[HSE06-D3(BJ) on r2SCAN+rVV10 geometries] one B atom on free-standing monolayer h-BN with a six-atom hole (one ring) (remark: barely checked against measurements): adsorption energy at the most favorable site (isolated-atom reference, positive if exothermic) = 6.67 eV, relative stability vs an adatom on the pristine sheet at the deepest site (negative = more stable) = -6.08 eV
[r2SCAN+rVV10] one Ta atom on suspended single-layer 1H-MoSe2 with two adjacent Se2 double vacancies, each an empty column (remark: this method missed its lab check; at its deepest site the atom has taken the place of one Mo, which it pushed off): adsorption energy at the most stable site, relative to the isolated atom (positive = bound) = 7.72 eV, energy relative to bulk Ta at its deepest site = 0.59 eV, ΔE_min (ref. adatom on pristine sheet) = -5.21 eV
[PBEsol on rescaled r2SCAN geometries] copper in Fm-3m, substitutional Co-F pair (both on Cu sites), 108-site supercell (remark: the same calculation in r2SCAN missed its lab check on indium's pairs in Cu and Ag): binding energy E_b in the most energetically favorable arrangement identified (positive values indicate attraction) = 0.022 eV
[PBEsol on rescaled r2SCAN geometries] molybdenum in Im-3m, interstitial C paired with W substituting for Mo, 108-site supercell, 2.18 Å apart, sharing 4 host neighbours, C beside 5 Mo (remark: not checked against measurements): E_b (positive if bound) = -0.047 eV
[RPBE on r2SCAN+rVV10 geometries] one Sr atom on free-standing monolayer 1H-WS2 with two neighbouring S vacancies in the upper face (remark: the same calculation in r2SCAN+rVV10 missed its lab check): adsorption energy at the most stable site, relative to the isolated atom (positive = bound) = 2.94 eV, penetration transition-state energy vs. free atom = 6.66 eV, ΔE_min (ref. adatom on pristine sheet) = -2.70 eV, energy difference between the penetration transition state and an adatom on the pristine sheet, positive if the transition state is higher = 6.89 eV
[HSE06-D3(BJ) on r2SCAN+rVV10 geometries] one C atom on free-standing pristine graphene (remark: barely checked against measurements): adsorption energy at the most favorable site (isolated-atom reference, positive if exothermic) = 0.97 eV
[RPBE on rescaled r2SCAN geometries] Ru in P63/mmc, Cl-O pair (Cl off-centre on a vacant Ru site and interstitial O), 96-site supercell, 3.02 Å apart, sharing no host neighbours, Cl beside 3 Ru, O beside 4 Ru (remark: not checked against measurements; may include binding to the vacancy beside Cl; the interaction reaches far, so further shells and periodic images may matter): E_b (positive if bound) = 0.273 eV
[rev-vdW-DF2 on r2SCAN+rVV10 geometries] one Sr atom on free-standing monolayer 1T-PtS2 with one S vacancy in the upper face (remark: the same calculation in r2SCAN+rVV10 missed its lab check): adsorption energy at the most stable site, relative to the isolated atom (positive = bound) = 3.89 eV, penetration transition-state energy vs. free atom = -1.03 eV, ΔE_min (ref. adatom on pristine sheet) = -1.39 eV, energy difference between the penetration transition state and an adatom on the pristine sheet, positive if the transition state is higher = 1.47 eV
[RPBE on r2SCAN+rVV10 geometries] single Cr adatom on suspended single-layer 1H-MoS2 containing one S vacancy in its upper face, at 4% biaxial tension (remark: the same calculation in r2SCAN+rVV10 missed its lab check): adsorption energy at the most stable site, relative to the isolated atom (positive = bound) = 2.57 eV, ΔE_min (ref. adatom on pristine sheet) = -1.39 eV
[RPBE on rescaled r2SCAN geometries] copper dialuminide in I4/mcm, interstitial C paired with Ru substituting for Cu, θ phase structure, 96-site supercell, 5.74 Å apart, sharing no host neighbours, C beside 4 Al (remark: not checked against measurements; may not be converged with the k-mesh): E_b (positive if bound) = 0.016 eV
[RPBE on rescaled r2SCAN geometries] Al in Fm-3m, Si-H pair (Si on Al's site and interstitial H), 108-site supercell, 4.36 Å apart, sharing 1 host neighbour, H beside 4 Al (remark: not checked against measurements): E_b (positive if bound) = 0.005 eV
[RPBE on rev-vdW-DF2 geometries] one Cs atom on free-standing monolayer 1H-TaS2 with O in place of one S of the upper face (remark: the same calculation in r2SCAN+rVV10 missed its lab check): adsorption energy at the most stable site, relative to the isolated atom (positive = bound) = 3.38 eV, penetration transition-state energy vs. free atom = 5.28 eV, ΔE_min (ref. adatom on pristine sheet) = -0.25 eV, energy difference between the penetration transition state and an adatom on the pristine sheet, positive if the transition state is higher = 8.40 eV
[rev-vdW-DF2 on r2SCAN+rVV10 geometries] one V atom on suspended single-layer 1H-WSe2 with two adjacent Se2 double vacancies, each an empty column (remark: the same calculation in r2SCAN+rVV10 missed its lab check): adsorption energy at the most stable site, relative to the isolated atom (positive = bound) = 4.71 eV, penetration transition-state energy vs. free atom = -3.69 eV, ΔE_min (ref. adatom on pristine sheet) = -2.95 eV, energy difference between the penetration transition state and an adatom on the pristine sheet, positive if the transition state is higher = -1.93 eV
[rev-vdW-DF2 on r2SCAN+rVV10 geometries] one Br atom on free-standing graphene with a Stone-Thrower-Wales defect (remark: barely checked against measurements): adsorption energy at the most favorable site (isolated-atom reference, positive if exothermic) = 1.08 eV, deepest-site energy referenced to half the gas-phase Br2 energy, negative if favorable = 0.15 eV, relative stability vs an adatom on the pristine sheet at the deepest site (negative = more stable) = -0.22 eV
[HSE06+rVV10 on r2SCAN+rVV10 geometries] one Bi atom on free-standing monolayer 1H-MoTe2 with O in place of one Te of the upper face (remark: the same calculation in r2SCAN+rVV10 missed its lab check): adsorption energy at the most stable site, relative to the isolated atom (positive = bound) = 0.68 eV, penetration transition-state energy vs. free atom = 2.00 eV, ΔE_min (ref. adatom on pristine sheet) = -0.21 eV, energy difference between the penetration transition state and an adatom on the pristine sheet, positive if the transition state is higher = 2.47 eV
[PBEsol on rescaled r2SCAN geometries] columbium in Im-3m, pair of hydrogen and oxygen interstitials, 108-site supercell, 4.08 Å apart, sharing 1 host neighbour, H beside 4 Nb, O beside 6 Nb (remark: not checked against measurements): E_b (positive if bound) = 0.064 eV